Task: estimate the DFT (LDA) result for neutral V_Se in jacutingaite (HgPt2Se3) (36-atom supercell).
Answer: density of states within about 0.4 eV of the Fermi energy 0.235 states/eV per atom

Q: What does DFT-PBE give for Cu_Mn in tetragonal As2KMn2 in I4/mmm, #139 (1 out of 10)?
A: The density of states within about 0.4 eV of the Fermi energy is 0.564 states/eV per atom, the degree of spin polarisation around E_F is 11.05 %, the net spin magnetic moment per cell is 2.338 Bohr magnetons and the maximum atom-resolved spin moment is 3.147 Bohr magnetons.

Q: What does DFT-PBEsol give for rhombohedral Al2NP in R-3m, #166?
A: The density of states within about 0.4 eV of the Fermi energy is 0.196 states/eV per atom.

Q: What does DFT-PBE give for B_C in CNb2S MAX phase in P63/mmc, #194 (1 out of 8)?
A: The density of states within about 0.4 eV of the Fermi energy is 0.418 states/eV per atom.

Task: estimate the r²SCAN+D3(BJ)-ATM result for neutral V_Y in tetragonal BiO2Y2 in I4/mmm, #139 (25-atom supercell).
Answer: density of states within about 0.4 eV of the Fermi energy 0.225 states/eV per atom

Q: What does DFT-r2SCAN give for Se_N (site 1 of 2) in hexagonal CHf3N2 in P6322, #182 (8.33% Se substitution)?
A: The density of states within about 0.4 eV of the Fermi energy is 0.240 states/eV per atom.

Q: What does PW91 give for trigonal Co2NiSi6 in P-3m1, #164?
A: The density of states within about 0.4 eV of the Fermi energy is 0.234 states/eV per atom.

Task: estimate the DFT-PBEsol result for orthorhombic SiTi in Cmmm, #65.
Answer: density of states within about 0.4 eV of the Fermi energy 0.592 states/eV per atom

Task: estimate the DFT-r2SCAN result for Ti_Nb in rhombohedral CNNb2 in R-3m, #166 (12.5% Ti substitution).
Answer: density of states within about 0.4 eV of the Fermi energy 0.296 states/eV per atom

Task: estimate the r²SCAN+D3(BJ) result for a neutral C vacancy in Ti3CN2 in P-3m1 (24-atom cell).
Answer: density of states within about 0.4 eV of the Fermi energy 0.367 states/eV per atom

Task: estimate the rSCAN result for Ga_Sn (12-fold site) in orthorhombic Ag3Cd3Sn2 in Pmm2, #25 (25% Ga substitution).
Answer: density of states within about 0.4 eV of the Fermi energy 0.303 states/eV per atom

Q: What does DFT-PBE give for neutral Ti_In in cubic InN4Ti3 in Pm-3m, #221 (32-atom supercell)?
A: The density of states within about 0.4 eV of the Fermi energy is 0.396 states/eV per atom.

Task: estimate the DFT-PBEsol result for hexagonal Co5Cu in P-62m, #189.
Answer: density of states within about 0.4 eV of the Fermi energy 0.890 states/eV per atom, degree of spin polarisation around E_F -58.64 % and maximum atom-resolved spin moment 1.593 Bohr magnetons

Task: estimate the DFT-PBEsol result for neutral V_Ta (site 1 of 2) in orthorhombic ordered Ta0.75Nb0.25C in Cmmm, #65 (32-atom supercell).
Answer: density of states within about 0.4 eV of the Fermi energy 0.316 states/eV per atom

Q: What does DFT-PBE give for orthorhombic Cu2NiRh in Pmm2, #25?
A: The density of states within about 0.4 eV of the Fermi energy is 1.093 states/eV per atom.

Q: What does DFT-PBEsol give for neutral V_Si (next to 3 C) in trigonal CSi3 in P3m1, #156 (36-atom supercell)?
A: The density of states within about 0.4 eV of the Fermi energy is 0.186 states/eV per atom.

Task: estimate the DFT-r2SCAN result for hexagonal ordered Hf0.5Zr0.5Fe2 in P-6m2, #187.
Answer: density of states within about 0.4 eV of the Fermi energy 0.520 states/eV per atom, degree of spin polarisation around E_F -1.71 % and maximum atom-resolved spin moment 2.420 Bohr magnetons

Q: What does DFT-PBE give for Mg_Li in rhombohedral AlLi in R-3m, #166 (doped with 12.5% magnesium and biaxially strained by +2% in the (111) plane) (remark: doubtful: differences from other cells or methods may come from unequal k-meshes, smearings or other settings)?
A: The density of states within about 0.4 eV of the Fermi energy is 0.257 states/eV per atom.

Q: What does DFT-r2SCAN give for hexagonal C3NbTa2 in P-6m2, #187?
A: The density of states within about 0.4 eV of the Fermi energy is 0.416 states/eV per atom.

Task: estimate the DFT-r2SCAN result for the (0001) surface of Zr3C2 in R-3c (5.4 Å film).
Answer: density of states within about 0.4 eV of the Fermi energy 0.946 states/eV per atom

Q: What does AM05 give for neutral Fe_Pd in L12 FePd3 in Pm-3m, #221 (32-atom supercell)?
A: The density of states within about 0.4 eV of the Fermi energy is 0.939 states/eV per atom, the degree of spin polarisation around E_F is -48.62 %, the net spin magnetic moment per cell is 35.95 Bohr magnetons and the maximum atom-resolved spin moment is 3.206 Bohr magnetons.

Q: What does DFT-PBE give for neutral Mg_Cd in Ni3Sn-type Mg0.75Cd0.25 (24-atom supercell)?
A: The density of states within about 0.4 eV of the Fermi energy is 0.344 states/eV per atom.

Task: estimate the DFT (LDA) result for Al_B (next to 2 B, 2 Co, 3 Fe and 2 Ni) in monoclinic B4CoFe2Ni in Pm, #6 (6.25% Al substitution).
Answer: density of states within about 0.4 eV of the Fermi energy 0.559 states/eV per atom, degree of spin polarisation around E_F -26.75 %, net spin magnetic moment per cell 3.353 Bohr magnetons and maximum atom-resolved spin moment 0.537 Bohr magnetons

Q: What does DFT (LDA) give for Cl_P (site 1 of 2) in cubic Mn6Ni16P7 in Fm-3m, #225 (1 out of 7)?
A: The density of states within about 0.4 eV of the Fermi energy is 0.549 states/eV per atom, the degree of spin polarisation around E_F is -17.45 %, the net spin magnetic moment per cell is 22.36 Bohr magnetons and the maximum atom-resolved spin moment is 3.314 Bohr magnetons.